DFT results

Hf8AgNdCa2Ba4O24 (#6) by r2SCAN => energy of formation -3.50 eV per atom
Tm4HfN5 (thulium hafnium nitride) (#87) by r2SCAN => energy of formation -2.11 eV per atom
Zr3SnO (zirconium tin oxide) (#63) by r2SCAN => energy of formation -1.41 eV per atom
Ag2Au2SiSe4 (I222) by r2SCAN+rVV10 => energy of formation -0.21 eV per atom
Li2Ge3B12 (#131) by r2SCAN => energy of formation 0.03 eV per atom
tantalum oxytribromide (TaOBr3) (#12) by r2SCAN+rVV10 => energy of formation -1.65 eV per atom
lanthanum selenite (La2(SeO3)3) (#2) by r2SCAN => energy of formation -2.01 eV per atom [experiment: La2(SeO3)3 (Pnma): formation enthalpy = -2852.2 kJ/mol (298 K)]
NaCoAs (sodium cobalt arsenide) (#129) by r2SCAN => energy of formation -0.33 eV per atom
rock-salt mercury sulfide (#225) by r2SCAN => energy of formation -0.06 eV per atom [experiment: HgS (P3121): formation enthalpy = -58.2 kJ/mol (298 K, red form)]
Yb-Cu-Zn-Al compound Yb2Cu3Zn8Al6 (#166) by r2SCAN => energy of formation -0.30 eV per atom
Zr3C2O2 (#166) by r2SCAN => energy of formation -2.05 eV per atom
La5Rh3 (I-4) by r2SCAN => energy of formation -0.68 eV per atom
Si11As4 (#216) by r2SCANh => energy of formation -0.03 eV per atom
Hg2BiI (mercury bismuth iodide) (#122) by r2SCAN+rVV10 => energy of formation 0.01 eV per atom
CsCu2VTe4 (cesium copper vanadium telluride) (#40) by r2SCAN+rVV10 => energy of formation -0.54 eV per atom
ScZr6N8 (scandium zirconium nitride) (#225) by r2SCAN => energy of formation -1.90 eV per atom
germanium dibromide (GeBr2) (#63) by r2SCAN+rVV10 => energy of formation -0.54 eV per atom
Cs2PdSe16 (cesium palladium selenide) (#117) by r2SCAN+rVV10 => energy of formation -0.35 eV per atom
MgGa(CN2)2(OH) (Cc) by r2SCANh => energy of formation -0.66 eV per atom
CuAl2-type iron digermanide by r2SCAN => energy of formation 0.10 eV per atom
WC (Fm-3m) by PBEsol => energy of formation 0.22 eV per atom [experiment: WC (hexagonal, P-6m2): formation enthalpy = -41 kJ/mol]
NaSc3S4 (sodium scandium sulfide) (#166) by r2SCAN => energy of formation -2.07 eV per atom
ZrCaSiF2 (#156) by r2SCAN => energy of formation -2.35 eV per atom
TiMoSi4 (F222) by r2SCAN => energy of formation -0.47 eV per atom
rock-salt aluminum nitride by r2SCAN => energy of formation -1.46 eV per atom [experiment: AlN (hexagonal, P63mc): formation enthalpy = -318 kJ/mol (298 K)]
Ru4ZnSi3 (ruthenium zinc silicide) (#166) by r2SCAN => energy of formation -0.57 eV per atom
BaBeSi (P-6m2) by r2SCAN+rVV10 => energy of formation -0.25 eV per atom
YThAs2 (I41/amd) by r2SCAN+rVV10 => energy of formation -1.72 eV per atom
alpha-krypton difluoride by r2SCAN+rVV10 => energy of formation -0.15 eV per atom [experiment: KrF2 (solid): formation enthalpy = 20 kJ/mol, or 0.0691 eV/atom (298 K)]
titanite (calcium titanium silicate) (#15) by r2SCAN+rVV10 => energy of formation -3.38 eV per atom [experiment: CaTiSiO5 (P21/c): formation enthalpy = -613.6 kcal/mol, or -3.326 eV/atom (298 K)]
ScGeSbTe4 (#11) by r2SCAN => energy of formation -0.57 eV per atom
Sc6O5 (scandium oxide) (#12) by r2SCAN => energy of formation -2.85 eV per atom